compound	symmetry	case	experimental value	functional	remark	result
CSi7	R3m, rhombohedral	aluminum on the carbon site, 1 in every 4 substituted	-	PBE	doubtful: it includes the strain energy of another functional's geometry	substitution energy -1.2 eV
half-Heusler TiPtGe	F-43m	neutral Pt-on-Ti antisite, 24-atom cell	-	HSE06	-	computed widest gap near the Fermi level 0.567 eV; computed gap between filled and empty levels 0.175 eV
Ca2AuAgSb4 (calcium gold silver antimonide)	P-4m2, tetragonal	neutral calcium antisite on the antimony site (site 1 of 3), supercell size: 32 atoms	-	PBEsol	-	mean outward shift of the defect site's first shell of neighbours -0.259 Å; largest shift of a host atom 0.330 Å
ZrPtSi2 (zirconium platinum silicide)	Pmn21, orthorhombic	-	-	PET-MAD-S 1.6 (machine-learned potential)	-	shear modulus (Hill average) 66.38 GPa; Young's modulus (Hill average) 172.7 GPa
Sn2S3Te	P3m1, trigonal	neutral tellurium antisite on the tin site (next to 3 S and 3 Te), 24-site supercell, all Δμ = 0 relative to the elemental phases	-	r2SCAN+D3(BJ)	-	formation energy 1.2 eV
Si5C3	P-43m, cubic	manganese on the silicon site (next to 4 Si), 1 in every 20 substituted	-	r²SCAN	-	substitution energy 2.5 eV
alpha-WB	I41/amd	-	-	rev-vdW-DF2	-	density of states within about 0.4 eV of the Fermi level 0.313 states/eV per atom
Mg3P2 (magnesium phosphide)	P-3m1, trigonal	(11-20) face, 12.4 Å thick film	-	LAK	-	electron affinity 2.9 eV
Mo4SSe7	P3m1	W substituting for Mo (site 2 of 4), 1 in 12	-	LDA	doubtful: it includes the strain energy of another functional's geometry	substitution energy 0.5 eV
Y3BiCl12 (yttrium bismuth chloride)	Im-3m, cubic	-	-	r²SCAN	-	density 2.516 g/cm³; mean distance to the nearest neighbour 2.630 Å; lattice constant a 10.60 Å; mean distance from Bi to its 6 nearest neighbours 2.687 Å; mean distance from Y to its 6 nearest neighbours 2.636 Å
In5GaSe6 (indium gallium selenide)	Cm, monoclinic	-	-	LDA	-	computed band gap 0.2 eV
TiN (titanium nitride)	-	(001) face, 14.7 Å thick film	-	MEAM (force field)	-	surface energy 1.8 J/m²
In5P2As3	Cm, monoclinic	lead on the indium site (next to 3 As and 1 P), 1 in every 15 substituted	-	PBEsol	doubtful: it includes the strain energy of another functional's geometry	substitution energy 1.2 eV
SnSiGe2	Cm, monoclinic	-	-	LDA	doubtful: the gap is so narrow that the bands may be crossed or inverted	computed band gap 0.1 eV
L10 NiFe	-	(101) face, 10.1 Å thick film	-	PBE	-	density of states within about 0.2 eV of the Fermi level 0.833 states/eV per atom; spin polarisation near the Fermi level -60.71 %; largest spin moment on one atom 2.845 μB
K2BiNbO6	Fm-3m	Zr substituting for Bi, 1 in 4	-	PBEsol	-	computed widest gap near the Fermi level 0.480 eV; computed gap between filled and empty levels 0.000 eV
galena (PbS)	-	(001) face, 9.0 Å thick film	PbS (Fm-3m): ionisation energy = 5 eV (photoemission threshold)	PBE	-	ionization potential 4.5 eV
HfZrP2Cl2	Pm, monoclinic	2D sheet, layer number N = 1	-	PBE	doubtful: it includes the strain energy of another functional's geometry	formation energy -1.2 eV per atom
CuPt-ordered InGaAs2	-	(11-20) face, 10.4 Å thick film	-	r²SCAN	-	ionization potential 5.1 eV
MgHfO3 (magnesium hafnium oxide)	C2/m, monoclinic	-	-	PBEsol	-	volume 12 Å³ per atom
KRb3SeS4	R3m, rhombohedral	-	-	PBE	-	volume 34 Å³ per atom
Ge3Si3N8	R3, rhombohedral	aluminum on the silicon site, 1 in every 6 substituted	-	AM05	doubtful: it includes the strain energy of another functional's geometry	substitution energy 0.9 eV
In2Ga2AlSb5 (indium gallium aluminum antimonide)	R3m, rhombohedral	(11-20) face, 6.8 Å thick film	-	PBEsol	doubtful: the gap is so narrow that the bands may be crossed or inverted	computed smallest direct gap 0.418 eV
Bi2Sb2Se3Te3	C2/m, monoclinic	-	-	PBEsol	-	lattice constant a 19.96 Å; lattice constant b 4.199 Å; lattice constant c 7.241 Å; density 7.058 g/cm³; mean distance to the nearest neighbour 2.890 Å; β of the conventional cell 96.53 °
Hf2ZrC3 (hafnium zirconium carbide)	P-3m1, trigonal	(10-10) face, 11.4 Å thick film	-	PBE	-	work function 3.8 eV
Al4HfZrC5 (aluminum hafnium zirconium carbide)	R3m, rhombohedral	-	-	PET-MAD-S 1.6 (machine-learned potential)	-	shear modulus (Hill average) 139.9 GPa; Young's modulus (Hill average) 332.4 GPa; highest zone-centre vibration of the computed cell 845.4 cm⁻¹; energy of mixing from Al4Zr2C5 and Al4Hf2C5 in the R-3m structure -0.022 meV/atom
RhCuAl4 intermetallic	I422, tetragonal	manganese on the copper site, 1 in every 4 substituted	-	PBE	doubtful: it includes the strain energy of another functional's geometry	substitution energy 0.4 eV
FeCo3PtNi3 intermetallic	P-4m2, tetragonal	copper on the cobalt site (next to 4 Co, 4 Ni and 4 Pt), 1 in every 12 substituted	-	PBEsol	-	density of states within about 0.4 eV of the Fermi level 1.095 states/eV per atom; spin polarisation near the Fermi level -54.34 %; net spin moment of the cell 38.19 μB; largest spin moment on one atom 2.671 μB
MgZn2O3 (magnesium zinc oxide)	Imm2, orthorhombic	-	-	r²SCAN	-	volume 12 Å³ per atom
BeGeAs2	Cm, monoclinic	-	-	PBE	-	volume 20 Å³ per atom
SnGeSiN4	P21/m, monoclinic	neutral germanium antisite on the silicon site, 28-site supercell, all Δμ = 0 relative to the elemental phases	-	SevenNet-l3i5 (machine-learned potential)	-	formation energy 2.2 eV
CdZnCl4 (cadmium zinc chloride)	P2/m, monoclinic	2D sheet, 2L	-	LDA	-	electron affinity 4.5 eV